We ran DFT-HSE06 on a N substitutional on Se in B1 lead(II) selenide (1 in 16) (remark: doubtful: it includes the strain energy of another functional's geometry) and found that its substitution energy is 4.42 eV.